First-principles data

C2H4 adsorbed at the bare (-111) face of monoclinic HfO2, coverage 0.76 × 10¹⁴ cm⁻², molecular state / r²SCAN+rVV10 / closest bonding distance of adsorbate C to surface Hf 2.90 angstrom / largest change in carbon-carbon bond length on adsorption 0.009 angstrom / largest C-H bond length change, adsorbed minus free molecule 0.003 angstrom